Task: estimate the r2SCAN result for PtIn₆Ga₂O₈ [Fm3̄m, #225].
Answer: calculated band gap Eg 1.0 eV

Task: estimate the VASP (PBEsol) result for SnO, doped with 10^19.8 cm⁻³ In, grown at 700 °C with anion share 1 and 10^−3 bar of hydrogen (remark: hydrogen from H2 or its compound with the anion, whichever gives it the lower chemical potential).
Answer: decimal logarithm of the hole number density per cubic centimetre 19.87, acceptor ionization energy 0.0606 eV and supersaturation of the dopant -0.0331 eV

Task: estimate the DFT code (PBE, 216 sites) result for the NV defect (q = −1) in zinc-blende SiC with tin in the side position at a strain of (+2%, +2%, −2%).
Answer: longitudinal zero-field splitting 858.4 MHz, Fermi contact hyperfine coupling a of ¹³C at C1 74.1 MHz and b(¹³C) at C1 18.8 MHz

Task: estimate the DD-RSH-CAM with spin-orbit coupling result for CsLiCdS₂ [I4̄m2, #119].
Answer: calculated band gap Eg 4.1 eV

Q: What does HSE06 give for AcOF (actinium oxyfluoride) [F4̄3m, #216]?
A: The calculated min. direct gap is 6.49 eV.

Q: What does r2SCAN+rVV10 give for Re₄Te₃Se₅ [P1, #1]?
A: The average volume per atom is 23 Å^3/atom.

Q: What does PBE give for H3CO–Si–O–Si(O)(O)–F dimers at +1% strain?
A: The destabilization energy from strain and crowding is 0.09 eV per dimer and the IP is 4.66 eV.

Task: estimate the r2SCAN result for AcSi₂P₂N₇(111) surface [Pmn2₁, #31] (remark: may be polar).
Answer: surface energy γ 2.1 J m-2

Q: What does r2SCAN give for Ac₂SbTe [R3̄m, #166]?
A: The ρ is 7.57 g cm⁻³, the energy relative to competing phases is -6 meV per atom, the energy of cohesion is 4.65 eV atom⁻¹ and the electronic DOS g(EF) is 0.41 per eV per atom.

Task: estimate the r2SCAN result for KLuBr₄ [P2/c, #13].
Answer: average volume per atom 37 Å^3/atom

Task: estimate the VASP (PBEsol) result for Mg- and Te-doped GaAs (N_Mg = 10^19 cm⁻³, N_Te = 10^18.2 cm⁻³, T_growth = 600 °C, anion share = 0.55).
Answer: decimal logarithm of the hole number density per cubic centimetre 18.93, log10 of the solubility limit in cm⁻³ 18.37 and supersaturation of the dopant 0.0466 eV

Task: estimate the r2SCAN result for UNiGa₅ [P4/mmm, #123].
Answer: ρ 8.86 g cm⁻³, energy relative to competing phases -17 meV per atom, energy of cohesion 3.88 eV atom⁻¹ and electronic DOS g(EF) 0.48 per eV per atom

Task: estimate the r2SCAN result for K₂SiTeO₆ [R3, #146].
Answer: self-trapped hole (STH) binding energy 1.20 eV and hole polaron level depth (ε_pol − E_VBM) 3.08 eV

Task: estimate the r2SCAN result for interstitial O in half-Heusler HfNiSn [F-43m].
Answer: O binding energy (one added atom) 1.71 eV, change in cell volume induced by one extra oxygen atom 11.8 Å3 and net spin moment change of the simulation cell after inserting one oxygen atom 0.00 μ_B

Q: What does r2SCAN give for BaPbHf₂O₆ [Amm2, #38]?
A: The heat of formation is -3.2 eV atom⁻¹.

Q: What does r2SCAN give for the (111) surface of BaPdH [Cmcm]?
A: The ionization energy is 3.3 eV.

Q: What does RPBE give for Pd₄Hg(121) surface [I4/m, #87]?
A: The DFT-RPBE adsorption energy E_ads of O is 1.52 eV, the OH adsorption energy (RPBE) is 0.82 eV and the RPBE adsorption energy of O relative to that of OH is 0.70 eV.

Q: What does PET-MAD give for LaCuGe(101̄2) surface [P6₃/mmc, #194]?
A: The ΔE_ads of undissociated CH₄ (relaxed and computed with an ML potential) is -0.46 eV and the MLIP energy of adjacent coadsorbed CH₄ fragments (MLIP-relaxed structures) is -0.73 eV.

Q: What does r2SCAN give for ThFe₂Ge₂ [I4/mmm, #139]?
A: The max. atomic moment is 2.61 μ_B, the magnetization is 0.00 T, the unsigned degree of spin polarisation at EF is 0.0 % and the E(lowest non-FM order) − E(FM) is -11 meV per magnetic atom.

Q: What does r2SCAN give for Rb₃MoO₄(OH) [C2, #5]?
A: The ρ is 3.81 g cm⁻³, the energy relative to competing phases is 23 meV per atom and the energy of cohesion is 4.43 eV atom⁻¹.

Task: estimate the r2SCAN+rVV10 result for Y₄ON₃ [Pm3̄m, #221].
Answer: heat of formation -2.4 eV atom⁻¹

Task: estimate the r2SCAN+rVV10 result for CdGaI3 [P-31m].
Answer: magnetic moment per atom 0.0 Bohr magnetons per atom

Task: estimate the PBE result for Ru4SiAs [P21/m].
Answer: average volume per atom 14 Å^3/atom

Q: What does r2SCAN give for CsAlMo₂O₈ (cesium aluminum molybdate) [P3̄m1, #164]?
A: The heat of formation is -2.5 eV atom⁻¹.